Simulation summary

Task: estimate the DFT-PBEsol result for monoclinic Co3MnPt2 (C2/m) (-0.75% strain applied along the [010] axis).
Answer: net moment 1.38 μB per atom

Q: What does DFT-PBEsol give for SrCaRu2O6 (P4/mmm)?
A: The net moment is 0.31 μB per atom.

Task: estimate the mTASK result for tetragonal AlCrLu2O6 (P4/mmm) (remark: not the ground state).
Answer: net moment 0.30 μB per atom

Q: What does DFT-r2SCAN give for orthorhombic Co6Pt5Ti (Cmmm) (remark: doubtful)?
A: The net moment is 0.97 μB per atom.